Calculated properties

the gas-phase dissociative electron attachment e⁻ + IrCl(OH) → IrCl⁻ + OH; r2SCAN-D4//ωB97X-D3(BJ) (remark: not checked against measurements; a ground state's spin is unsure); 0 K thermochemical threshold energy 2.04 eV